DFT results

trigonal W$_{3}$NbSe$_{4}$Te$_{4}$ in P3m1, trigonal, neutral missing Te atom (site 3 of 4), supercell of 36 atoms | rVV10 | density of states within about 0.4 eV of the Fermi level 0.221 states/eV per atom
orthorhombic lead cadmium selenide Pb$_{2}$CdSe$_{3}$ in Immm, orthorhombic | v2-sregTM | computed band gap 0.50 eV
Pd3Ni3GeSi2 in P-62m | PET-OMat-S (machine-learned potential) | volume 13.1 Å³/atom
tetragonal MnCd$_{4}$S$_{4}$Se in I-4, tetragonal, (100) slab, 13.8 Å thick layer | HISS | ionization potential 6.51 eV
tetragonal niobium tungsten silicide NbW$_{3}$Si$_{8}$ in P4/mmm, tetragonal, neutral missing W atom (site 2 of 2), 48-site supercell, all Δμ = 0 relative to the elemental phases | PET-OMat-S (machine-learned potential) | formation energy 3.68 eV
Al4CO4 in Cmc21, Cr substituting for Al (site 2 of 3), 1 in 24 | PBEsol | net spin moment of the cell 3 μB | largest spin moment on one atom 2.372 μB
Mg2CdHgTe4 in P3m1 | PBEsol | bulk modulus 39 GPa
orthorhombic AlIn$_{3}$P$_{3}$As in Pmm2, orthorhombic, neutral missing Al atom, supercell of 32 atoms | HSE03 (remark: doubtful: the moment doesn't fit the electron count, so bands are partly filled on this k-mesh) | computed widest gap near the Fermi level 0.737 eV | computed gap between filled and empty levels 0.000 eV | net spin moment of the cell 1.747 μB | largest spin moment on one atom 0.280 μB
tetragonal Zr$_{2}$Hf$_{3}$CN$_{4}$ in I4mm, tetragonal | HISS | density of states within about 0.2 eV of the Fermi level 0.229 states/eV per atom
orthorhombic Lu$_{2}$S$_{2}$Te in Immm, orthorhombic, (010) slab, 13.1 Å thick layer | LDA (remark: doubtful: it includes the strain energy of another functional's geometry) | surface energy 0.55 J/m2
rhombohedral NbAu$_{2}$Ag intermetallic in R3m, rhombohedral, (11-20) slab, 4.4 Å thick layer | PBEsol | work function 4.60 eV
cesium bromide (CsBr), (10-10) film, roughly 13 Å in thickness, outermost Cs sites occupied by Tl | r2SCAN | computed smallest direct gap 3.961 eV